Computed values

When a chlorine–vacancy defect pair (Cl_O–Va_Al) in α-Al2O3 (charge -1, spin 1/2, about C1 symmetry, nucleus: Al with 6 O at 1.76 to 2.08 Å, 1.95 Å from the atom with the most spin) is calculated with DD-PBE0 on HSE06 geometries (remark: the isotropic part lacks core polarization), the isotropic component of the aluminum-27 hyperfine interaction is -15.9 MHz and the ²⁷Al dipolar hyperfine coupling b (A∥ = a_iso + 2b) is 1.15 MHz.